Calculations on the band of the Si-O stretch of OH bonded to Si (mixed with the bend of OH bonded to Si; motion of the slab's own bonds; 5 modes per cell) at the reacting site before the step O-H* + Si(nPr)Cl3 → O-SiCl3* + C3H8 on hydroxylated (101) face of α-cristobalite SiO2 with 4.9 OH nm⁻² present as single silanols (1.6 nm² cell) with rev-vdW-DF2 (remark: not checked against measurements) yield an integrated IR absorption intensity per cell, polarised along the surface normal of 320 km/mol.